First-principles data

compound	space group	case	method	remark	calculated smallest direct gap [eV]	experiment
36H-SiC	P3m1	-2.25% biaxial strain in the (0001) plane	SG4	doubtful: the cell may not be fully relaxed	2.697	unstrained SiC (cubic, F-43m): smallest direct gap = 6.0 eV (300 K)